| compound | system | functional | remark | result |
|---|---|---|---|---|
| amorphous InGaZnO4 | O atom (bonded to 1 In, 1 Ga and 2 Zn at 1.87 to 2.38 Å), defect-free, quenched sample 7 | r²SCAN | such values missed their lab check; a learned potential made the glass | ¹⁷O NMR quadrupolar coupling parameter C_Q 4.09 MHz; quadrupolar asymmetry parameter ηQ 0.12 |
| α-cristobalite SiO2(101) with 4.9 single silanols per nm² | surface O atom (bonded to H and Si, and to Hf of the adsorbate; 0.1 Å above the adsorbate-free surface's top heavy atom) beside the adsorbed product of the step O-Hf(C5H5)(NMe2)2* + H → O-Hf(C5H5)(NMe2)* + HNMe2 (earlier: HfCp(NMe2)3 binds at O-H and loses NMe2 as HNMe2), coverage 0.61 per nm² | r2SCAN ΔSCF on r2SCAN+rVV10 geometries | its lab check passed, but had no case like this; the product may have lower forms; less sure, as electrons probably drifted into a level that the hole pulls down | O 1s binding energy (referenced to the vacuum level of the adsorbate-free surface, calibrated to one measured line) 539.10 eV; binding energy offset of the oxygen 1s photoemission peak from the substrate's own peak 1.13 eV; final-state component of the O 1s CLS (referenced to the substrate line) -0.14 eV |